Crystal & System & Functional & Remark & Result \\
\hline
MgO in the rock-salt structure with Sr occupying 8 of the 16 Mg sites in the cell & one quasi-random cell, stress-free, space group P1, pseudocubic axes a ≤ b ≤ c & DFT (LDA) & not checked against measurements & a 4.610 Å; unit cell parameter b 4.780 Å; lattice parameter c 4.883 Å; cell volume divided by the number of formula units 26.88 Å^3; maximum lattice angle deviation from 90° 1.6 ° \\
(Hf, C)-codoped AlN in the layered hexagonal structure (buckling fixed at zero, 4.17% cation and 4.17% anion substitution, respectively) & stress-free, one quasi-random Al46Hf2C2N46 cell & DFT-PBEsol & not checked against measurements & lattice constant a 3.323 Å; lattice constant c 4.192 Å \\